First-principles data

| Crystal | Symmetry | Theory | Result |
|---|---|---|---|
| Y2RuGa | P4/mmm | r2SCAN | plasma energy 4.51 eV; rms Fermi velocity ⟨v_F²⟩^(1/2) 6.20 ×10⁵ m/s; ρλ 15.9 ×10⁻¹⁶ Ω m²; lowest Drude plasma frequency 4.48 eV; highest plasma frequency ωp in any direction 4.57 eV; electrical resistivity times electron mean free path (ρ·λ) for transport along the best axis 15.7 ×10⁻¹⁶ Ω m² |
| Ca2Ag | C2/m | r2SCAN | V/N 32.0 A^3/atom |